{"compound": "VW₂B₂", "space_group": "P4/mbm", "system": "substitutional hafnium on the vanadium site, 1 out of 6", "method": "r2SCAN+SOC", "substitution energy E_sub [eV]": 1.44}
{"compound": "ZrSnS4", "space_group": "C2/c", "system": "sheet, 2 layers", "method": "TM", "hole effective mass (harmonic mean over directions) [mₑ]": 0.659}
{"compound": "FeRhPd", "space_group": "P4/nmm", "system": "(100) slab, thickness t = 4.0 Å", "method": "HSE06 hybrid DFT", "density of states within about 0.2 eV of the Fermi energy [states/eV per atom]": 0.435, "DOS spin polarization near EF [%]": -30.33, "maximum site-projected spin moment [μB]": 3.688}
{"compound": "ScPt₂In", "space_group": "P4/mmm", "system": "(110) slab, thickness t = 12.1 Å", "method": "r2SCAN+SOC", "remark": "doubtful", "density of states within about 0.2 eV of the Fermi energy [states/eV per atom]": 0.421}
{"compound": "Sr₂NF", "system": "film, in (001) orientation,, thickness of about 13 Å, with substitution of the outermost F by Br", "method": "SG4", "EA [eV]": 2.48}
{"compound": "Ta₈Pt", "space_group": "Fmmm", "method": "DFT (PBEsol)", "bulk modulus B [GPa]": 221}
{"compound": "Pb2Bi2S3Po2", "space_group": "P-3m1", "system": "Sb substituting for Po, 1 in 8", "method": "r2SCAN+rVV10+SOC", "remark": "doubtful: it includes the strain energy of another functional's geometry", "substitution energy E_sub [eV]": 0.54}
{"compound": "IrRh₃Cu₃", "space_group": "P6₃/m", "system": "(0001) slab, thickness t = 10.8 Å", "method": "r2SCAN+SOC", "electron work function [eV]": 5.12}
{"compound": "MgCuAs", "space_group": "P6₃mc", "method": "r2SCAN meta-GGA", "lattice constant a [Å]": 4.098, "cell length c [Å]": 6.734, "mass per unit volume [g/cm³]": 5.519, "mean nearest-neighbour (NN) spacing [Å]": 2.547, "minimum nearest-neighbour distance [Å]": 2.486}
{"compound": "KV₅S₈", "space_group": "C2/m", "method": "DFT (PBEsol)", "density of states within about 0.4 eV of the Fermi energy [states/eV per atom]": 0.608, "DOS spin polarization near EF [%]": 3.32, "maximum site-projected spin moment [μB]": 0.316}
{"compound": "1T-ZrTe₂", "system": "substitutional titanium on the zirconium site, 1 out of 9", "method": "r2SCAN+D3(BJ)", "lattice constant a [Å]": 3.960, "cell length c [Å]": 6.707, "average nearest-neighbor distance at the 6-coordinate dopant site [Å]": 2.805, "ΔV_atom/V_atom [%]": -1.305}
{"compound": "In₂Al₂P₃As", "space_group": "P3m1", "system": "(11-20) slab, thickness t = 6.1 Å", "method": "DFT (PBEsol)", "EA [eV]": 4.45}
{"compound": "TaGaOCl₄", "space_group": "C2", "method": "HISS+SOC", "calculated E_gap [eV]": 3.07}
{"compound": "HfTi₄C₂N₃", "space_group": "C2/m", "system": "(001) slab, thickness t = 19.3 Å", "method": "r2SCAN meta-GGA", "specific surface energy [J m-2]": 2.51}
{"compound": "CaY2Zn2", "space_group": "P4/mbm", "system": "(101) surface, 11.8 Å film", "method": "r2SCAN meta-GGA", "specific surface energy [J m-2]": 1.00}
{"compound": "Li₄SiGeS₆", "space_group": "Cm", "method": "r2SCAN meta-GGA", "effective mass of electrons [mₑ]": 0.49}
{"compound": "Li₂SeI₆", "space_group": "R-3", "system": "2D sheet, 2 ML", "method": "PBEsol+D3(BJ)", "calculated E_gap [eV]": 1.69}
{"compound": "Sr₃CaSn₄O₁₂", "space_group": "Pm", "system": "neutral oxygen-site vacancy (site 2 of 8), 40-atom host supercell", "method": "vdW-DF2", "calculated HOMO-LUMO energy gap ΔEHL [eV]": 1.075}
{"compound": "RhPtNi2", "space_group": "I-4m2", "method": "r2SCAN meta-GGA", "average volume per atom [Å³/atom]": 12.8}
{"compound": "Pd₆CuSn₂", "space_group": "P4₂/mnm", "system": "substitutional indium on the palladium site (13-fold site), 1 out of 24", "method": "HSE06 hybrid DFT", "remark": "doubtful: it includes the strain energy of another functional's geometry", "substitution energy E_sub [eV]": 0.89}
{"compound": "In₄GaP₄As", "space_group": "I-4m2", "method": "DFT (PBEsol)", "average volume per atom [Å³/atom]": 24.8}
{"compound": "AlGeO3", "space_group": "P-31m", "method": "SevenNet-l3i5 (machine-learned potential)", "bulk modulus B [GPa]": 128}
{"compound": "Sr₂OTe", "space_group": "Cmcm", "system": "(110) slab, thickness t = 8.1 Å", "method": "HISS+SOC", "calculated minimum direct energy gap [eV]": 3.033}
{"compound": "Na₃Sr₃Sb₂Bi", "space_group": "P-62m", "system": "(10-10) slab, thickness t = 7.1 Å", "method": "HSE06 hybrid DFT", "mean nearest-neighbour (NN) spacing [Å]": 3.142, "film thickness t from the outermost nuclear positions [Å]": 5.714, "minimum nearest-neighbour distance [Å]": 3.065}